crystal; symmetry; case; method; electron affinity [eV]
iron thiophosphate; -; 2D slab; AM05; 4.54
Ge2SiP3; #8; 2D slab, 2 layers; r2SCAN+rVV10; 4.14